Task: estimate the PBE+D3(BJ) result for HfSnS$_2$Se$_2$ (P2/m, No. 10) (remark: without LO-TO splitting).
Answer: highest zone-center phonon frequency 303 cm⁻¹

Task: estimate the PET-MAD-S 1.6 (machine-learned potential) result for a (110) slab of TaTiC$_2$ (P4/mmm, No. 123) (8.8 Å thin film).
Answer: surface energy 1.8 J/m²

Task: estimate the DFT-PBE result for a (100) slab of MnFeNi$_2$ (I-4m2, No. 119) (7.1 Å thin film).
Answer: density of states within about 0.2 eV of the Fermi level 1.009 states/eV per atom, spin polarisation near the Fermi level -51.72 % and largest spin moment on one atom 3.862 μB

Task: estimate the MACE-MPA-0 (machine-learned potential) result for a neutral oxygen vacancy defect ($\mathrm{v_{O}}$) (next to 2 Al and 1 Ga) in ordered In$_{0.5}$GaAl$_{0.5}$O$_3$ (Cm, No. 8) (30-atom supercell, elemental reference states).
Answer: formation energy 4.6 eV

Task: estimate the DFT-PBEsol result for a (001) slab of Hf$_2$NbN$_3$ (Immm, No. 71) (4.7 Å thin film).
Answer: work function 3.8 eV

Q: What does PBE+D3(BJ) give for a neutral selenium vacancy defect ($\mathrm{v_{Se}}$) (site 3 of 3) in ordered SbTe$_{0.5}$Se$_{0.5}$ (P3m1, No. 156) (calculated in a cell of 36 atoms)?
A: The mean outward shift of the defect site's first shell of neighbours is -0.159 Å and the largest shift of a host atom is 0.353 Å.

Task: estimate the DFT-PBE result for a neutral niobium vacancy defect ($\mathrm{v_{Nb}}$) in HfNbN$_2$ (Pmma, No. 51) (32-atom supercell, elemental reference states).
Answer: formation energy 1.5 eV

Task: estimate the DFT-PBEsol result for Li$_4$Ag$_2$PbBi (R3m, No. 160).
Answer: lattice constant a 4.711 Å and lattice constant c 23.20 Å

Task: estimate the PBE+D3(BJ) result for an ultrathin sheet of ZrSSe (R3m, No. 160) (3-layer-thick film).
Answer: cleavage energy 0.4 J/m²

Q: What does optB88-vdW give for a (100) slab of ordered Ge$_{0.25}$Si$_{0.75}$ (P2/m, No. 10) (19.2 Å slab, dangling bonds saturated with H)?
A: The ionization potential is 4.9 eV.

Q: What does DFT-PBEsol give for a bismuth dopant on a germanium site ($\mathrm{Bi_{Ge}}$) in ordered Ge$_{0.5}$Si$_{0.5}$O$_2$ (P2$_1$/c, No. 14) (1 in every 8 substituted) (remark: doubtful: it includes the strain energy of another functional's geometry)?
A: The substitution energy is 5.1 eV.

Task: estimate the PBE+D3(BJ) result for ordered In$_{0.75}$Ga$_{0.25}$Se$_{0.75}$S$_{0.25}$ (Pm, No. 6).
Answer: lattice constant a 6.806 Å, lattice constant b 3.932 Å, lattice constant c 8.479 Å, density 5.189 g/cm³, mean distance to the nearest neighbour 2.540 Å and β of the conventional cell 105.6 °

Task: estimate the DFT-PBE result for Mg$_3$Ni$_{18}$Pt$_2$B$_6$ (Immm, No. 71) (pair in the close arrangement) (remark: doubtful: it includes the strain energy of another functional's geometry).
Answer: interaction energy of the pair (negative for attraction) 0.227 eV

Task: estimate the DFT-PBE result for the (11-20) surface of TlIn2P3 (P3m1) (6.3 Å film).
Answer: ionization potential 5.1 eV

Q: What does PET-OMAD-S (machine-learned potential) give for In3AlGa2P3As3 (Cm)?
A: The shear modulus (Hill average) is 30.50 GPa, the Young's modulus (Hill average) is 78.96 GPa, the highest zone-centre vibration of the computed cell is 356.9 cm⁻¹ and the energy of mixing from InAlPAs and InGaPAs in the R3m structure is 1.044 meV/atom.

Task: estimate the DFT-PBE result for an ultrathin sheet of platinum disulfide (PtS$_2$).
Answer: ionization potential 6.4 eV

Q: What does DFT-PBE give for EuAl$_2$Si$_2$ (P-3m1, No. 164) (remark: doubtful)?
A: The density of states within about 0.2 eV of the Fermi level is 0.633 states/eV per atom and the spin polarisation near the Fermi level is 76.92 %.

Q: What does MACE-MPA-0+D3(BJ) (machine-learned potential) give for the (100) surface of In5P4As (I-4m2) (4.2 Å film)?
A: The surface energy is 0.7 J/m².

Q: What does r2SCAN+rVV10 give for a sheet of Hf2Sn2S3Se5 (Cm) (2 layers)?
A: The calculated band gap is 1.1 eV.

Task: estimate the rSCAN result for Zn2TeS (P-4m2).
Answer: energy of mixing from ZnTe and ZnS in the F-43m structure 69.07 meV/atom

Task: estimate the PET-OMAD-S (machine-learned potential) result for a phosphorus dopant on an arsenic site ($\mathrm{P_{As}}$) (next to 6 Zr) in ordered Zr$_{0.5}$Ti$_{0.5}$As (P-6m2, No. 187) (1 in every 16 substituted).
Answer: substitution energy -0.3 eV

Q: What does DFT-PBEsol give for Hf$_2$N$_2$S (P6$_3$/mmc, No. 194)?
A: The elastic Debye temperature is 393.2 K.

Task: estimate the r2SCAN+D4 result for a silicon dopant on an arsenic site ($\mathrm{Si_{As}}$) in wurtzite aluminum arsenide (P6$_3$mc, No. 186) (1 in every 24 substituted).
Answer: calculated widest gap near the Fermi level 1.994 eV and calculated gap between filled and empty levels 0.000 eV
Experiment gives undoped AlAs (zincblende, F-43m) a band gap of 2.15 eV (300 K, indirect, excitonic gap, photoluminescence).

Q: What does DFT-PBEsol give for ordered Sn$_{0.25}$Si$_{0.25}$Ge$_{0.5}$O$_2$ (P2, No. 3)?
A: The mean distance from Ge to its 6 nearest neighbours is 1.915 Å and the mean distance from Si to its 6 nearest neighbours is 1.808 Å.